DFT results

CoPt4Cu3 (P3m1) by DFT (PBEsol) → energy of formation -0.07 eV per atom